DFT results

With r²SCAN, we obtain for Ca₃Ni₄Cu₂ (C2/m) a volume per atom of 17.5 Å^3/atom.